r2SCAN gives Sn-doped GaP (F-43m, 6.25% of Ga sites substituted, 1.5×10²¹ cm⁻³) (ordered doping, neutral -43m-symmetry centers, lattice parameters constrained to those of the undoped r2SCAN crystal) (remark: not checked against measurements) a mean nearest-neighbor distance of Sn of 2.508 Å, a displacement of Sn from the lattice site of 0.00 Å and a mean nearest-neighbor distance of the replaced atom in the undoped host of 2.361 Å.